Within PBEsol, Sr$_{2}$ZrPbO$_{6}$ [Fm-3m, #225] is found to have a B$_{0}$ of 146 GPa.